Calculated properties

[HSE06 on r2SCAN geometries] underdense amorphous InGaZnO4 of density 5.24 g/cm³, O atom (neighbours Ga at 1.90 Å (which has 4 O), Ga at 1.90 Å (5 O), Zn at 2.03 Å (5 O), Zn at 2.23 Å (4 O); 3.82 Å from the defect) at an O vacancy holding two H (charge 0; as two H on metals; the missing O was bonded to 2 In and 2 Zn; nearest metals In at 1.9 Å, In at 2.2 Å, Zn at 2.3 Å, Zn at 2.3 Å and Ga at 3.4 Å) (remark: such values missed their lab check; a learned potential made the glass): C_Q(¹⁷O) = 3.89 MHz, EFG tensor asymmetry = 0.67